When BaMn<sub>3</sub>(P<sub>2</sub>O<sub>7</sub>)<sub>2</sub> (P2<sub>1</sub>/c, monoclinic) is calculated with r2SCAN+U, the magnetisation is 0.21 T.
When Na2AgYF6 (P21/c) is calculated with r²SCAN, the electron mass (along b) is 0.61 m_e, the electron mass (at 2° from a) is 0.65 m_e and the electron mass (at 2° from the normal to the ab plane) is 0.73 m_e.
When LaZr<sub>4</sub>S<sub>8</sub> (R-3m, rhombohedral) is calculated with r²SCAN, the states at the Fermi level per eV per atom of its element (La 5d) is 0.27, the states at the Fermi level per eV per atom of its element (La 4f) is 0.13, the states at the Fermi level per eV per atom of its element (Zr 4d) is 0.67 and the states at the Fermi level per eV per atom of its element (S 3p) is 0.081.
We ran HSE on NaPtF6 (P312) and found that its calculated least direct gap is 1.64 eV.
We ran r2SCAN+rVV10 on C<sub>15</sub>H<sub>9</sub>BrMnN<sub>3</sub>O<sub>3</sub> (P-1, triclinic) and found that its electron density of states mass is 5.2 m_e, its effective density of conduction states at 300 K is 2.9e+20 per cm³, its distance to the next conduction band is 0.05 eV, its hole mass is 9.2 m_e, its hole density of states mass is 5.8 m_e and its effective density of valence states at 300 K is 3.5e+20 per cm³.
When Ag3Sn4 (C2/m) is calculated with r²SCAN, the interband ε2 (0.5 eV) is 112, the interband ε2 (0.75 eV) is 89, the interband ε2 (1 eV) is 58, the interband ε2 (1.25 eV) is 45, the interband ε2 (1.5 eV) is 34 and the interband ε2 (2 eV) is 19.
We ran r²SCAN on BaNiUS4 (P-1) and found that its mean Bader charge (Ba) is 1.51 e, its mean Bader charge (Ni) is 0.61 e, its mean Bader charge (U) is 2.13 e and its mean Bader charge (S) is -1.06 e.
We ran r2SCAN shifted to the HSE06 gap on Na<sub>2</sub>NHSO<sub>3</sub> (Pccn, orthorhombic) and found that its refractive index at long wavelengths is 1.54, its electronic permittivity is 2.36, its refractive index at 589 nm is 1.55, its birefringence at long wavelengths is 0.025, its birefringence at 589 nm is 0.027 and its Abbe number is 68.
We ran r2SCAN+rVV10 on Sr<sub>3</sub>TeS<sub>2</sub> (Immm, orthorhombic) and found that its shear modulus is 30.1 GPa, its Young's modulus is 74.1 GPa, its Poisson ratio is 0.23, its density is 4.13 g/cm³, its hydrostatic bulk modulus is 46.2 GPa and its universal anisotropy index is 0.67.
We ran r2SCAN shifted to the HSE06 gap on cubic perovskite caesium cadmium fluoride and found that its refractive index at long wavelengths is 1.57, its electronic permittivity is 2.46, its refractive index at 589 nm is 1.58, its Abbe number is 73, its onset of direct absorption at 1 per μm is 6.72 eV and its calculated onset above band gap is 1.30 eV.
We ran r²SCAN on Rb<sub>2</sub>Rh<sub>2</sub>NpS<sub>6</sub> (C2/m, monoclinic) and found that its mean Bader charge (Rb) is 0.82 e, its mean Bader charge (Rh) is 0.60 e, its mean Bader charge (Np) is 1.98 e and its mean Bader charge (S) is -0.80 e.
When ordered Sr<sub>3.5</sub>Ca<sub>0.5</sub>RhO<sub>6</sub> (R32, rhombohedral) is calculated with r²SCAN, the field gradient Vzz (Ca) is -5.71 ×10²¹ V/m², the field gradient's asymmetry (Ca) is 0.08, the quadrupole coupling size (Ca) is 5.63 MHz, the highest NQR line (Ca) is 1.21 MHz, the field gradient Vzz (Rh) is -16.6 ×10²¹ V/m² and the field gradient's asymmetry (Rh) is 0.28.
We ran HSE on Cs<sub>2</sub>Ba<sub>2</sub>(CO<sub>3</sub>)<sub>3</sub> (I2<sub>1</sub>3, cubic) and found that its calculated least direct gap is 6.29 eV and its calculated band gap with spin-orbit coupling is 6.25 eV.
When Ba10Bi7Sb3O30 (P-1) is calculated with r²SCAN, the mean Bader charge (Ba) is 1.60 e, the mean Bader charge (Bi) is 2.15 e, the mean Bader charge (Sb) is 2.99 e and the mean Bader charge (O) is -1.33 e.
We ran r²SCAN on BaNiCuGa (R3m, rhombohedral) and found that its states at the Fermi level per eV per atom of its element (Ba 5d) is 0.75, its states at the Fermi level per eV per atom of its element (Ni 3d) is 0.73, its states at the Fermi level per eV per atom of its element (Cu 3d) is 0.14, its states at the Fermi level per eV per atom of its element (Ga 4s) is 0.038 and its states at the Fermi level per eV per atom of its element (Ga 4p) is 0.79.
When B<sub>8</sub>O (Pm, monoclinic) is calculated with r²SCAN, the mean Bader basin volume (B) is 6.9 Å³ and the mean Bader basin volume (O) is 11.2 Å³.
When FrLiAmO<sub>3</sub> (Cmcm, orthorhombic) is calculated with r²SCAN, the mean Bader charge (Fr) is 0.84 e, the mean Bader charge (Li) is 0.88 e, the mean Bader charge (Am) is 2.21 e and the mean Bader charge (O) is -1.31 e.
When monoclinic manganese gallium sulfide is calculated with r²SCAN, the electrons per atom (filled shells, Mn 3d) is 5.3, the band centre from the valence band top (filled shells, Mn 3d) is -2.84 eV, the electrons per atom (filled shells, Ga 4s) is 1.0, the band centre from the valence band top (filled shells, Ga 4s) is -8.52 eV, the electrons per atom (filled shells, Ga 4p) is 1.7 and the electrons per atom (filled shells, S 3p) is 4.7.
We ran r²SCAN on Sr<sub>2</sub>BiAlO<sub>6</sub> (I4/m, tetragonal) and found that its mean Bader charge (Sr) is 1.62 e, its mean Bader charge (Bi) is 2.63 e, its mean Bader charge (Al) is 2.60 e and its mean Bader charge (O) is -1.41 e.
We ran r2SCAN+rVV10 on CuSe<sub>3</sub>I (R-3m, rhombohedral) and found that its energy above hull is 0.0 meV/atom, its cohesive energy is 2.85 eV/atom, its density is 5.26 g/cm³ and its formation energy with spin-orbit coupling is -0.109 eV/atom.
We ran r²SCAN on CsNaF<sub>3</sub> (C2/m, monoclinic) and found that its volume is 19.4 Å³ per atom.
When Cu4ZnGe (Cmcm) is calculated with r²SCAN, the mean Bader charge (Cu) is -0.05 e, the mean Bader charge (Zn) is 0.26 e and the mean Bader charge (Ge) is -0.05 e.
When Ca<sub>2</sub>Pd<sub>3</sub> (Immm, orthorhombic) is calculated with r²SCAN, the field gradient Vzz (Ca) is -2.09 ×10²¹ V/m², the field gradient's asymmetry (Ca) is 0.35, the quadrupole coupling size (Ca) is 2.06 MHz and the highest NQR line (Ca) is 0.436 MHz.
We ran r²SCAN on AgPS<sub>3</sub> (C2/m, monoclinic) and found that its electron mass (at 18° from a) is 1.1 m_e, its electron mass (along b) is 1.2 m_e and its electron mass (at 18° from the normal to the ab plane) is 2.9 m_e.
When Rb3RuCl7 (P4/mbm) is calculated with r2SCAN+rVV10, the volume is 28.8 Å³ per atom.
When Sr2LaGaO5 (Fmmm) is calculated with HSE, the calculated least direct gap is 5.06 eV and the calculated band gap with spin-orbit coupling is 4.99 eV.
We ran r²SCAN on YPd<sub>3</sub>Si (P4mm, tetragonal) and found that its width of hyperbolic range is 0.00 eV and its mean interband ε2 from 800 to 2500 nm is 36.
We ran r2SCAN+rVV10 on KBaPS<sub>4</sub> (Pnma, orthorhombic) and found that its gap slope with pressure is -197 meV/GPa, its calculated gap slope with log volume is 3.71 eV, its calculated least direct gap slope with log volume is 3.47 eV and its hydrostatic bulk modulus is 18.8 GPa.
When Ba<sub>2</sub>Ga<sub>3</sub>Ge (Pmm2, orthorhombic) is calculated with r²SCAN, the calculated band gap is 0.00 eV.
When Na<sub>2</sub>AcScTe<sub>4</sub> (P2/m, monoclinic) is calculated with r2SCAN+rVV10, the mean Bader basin volume (Na) is 10.4 Å³, the mean Bader basin volume (Sc) is 12.7 Å³, the mean Bader basin volume (Ac) is 26.5 Å³ and the mean Bader basin volume (Te) is 50.2 Å³.
We ran r²SCAN on Ni<sub>2</sub>IrSn<sub>4</sub> (C2/m, monoclinic) and found that its resistivity times mean free path along worst axis is 25.6 ×10⁻¹⁶ Ω m².
When Ca<sub>2</sub>RuIr<sub>3</sub>Ge<sub>4</sub> (P-4m2, tetragonal) is calculated with r²SCAN (remark: metallic, and in good metals electrons carry most of the heat), the bulk over shear modulus is 3.49, the longitudinal sound speed is 4.54 km/s, the transverse sound speed is 2.07 km/s, the mean sound speed is 2.33 km/s, the Debye temperature is 265 K and the minimum lattice thermal conductivity is 0.70 W/(m K).